V2Sc2O7 (space group C2/m, no. 12); r²SCAN; calculated largest spacing between adjacent energy levels near the Fermi level 2.537 eV; calculated highest occupied to lowest unoccupied eigenvalue gap 0.461 eV
AlInMg6 (space group P4/mmm, no. 123), substitutional Ag on the Mg site (next to 2 Al, 2 In and 8 Mg), 16.7% Ag doping; TPSS; electronic density of states near the Fermi level (within about 0.4 eV) 0.396 states/eV per atom
ZnZr3N (space group Cmcm, no. 63); BEEF-vdW; electronic density of states near the Fermi level (within about 0.4 eV) 0.683 states/eV per atom
Sc4SbTeS2 (space group P2/m, no. 10); PET-MAD-S 1.6 (machine-learned potential); bulk modulus K 80 GPa